With PBEsol, we obtain for Li2CaGeO4 [I-42m] (-0.5% biaxial strain in the (001) plane) an average electron effective mass of 0.47 m₀. With PBE+D3(BJ), we obtain for monoclinic Mo3WS6Se2 [Cm] (+4.5% biaxial strain in the (100) plane) (remark: doubtful: the gap is so narrow that the bands may be inverted) an average electron effective mass of 0.61 m₀.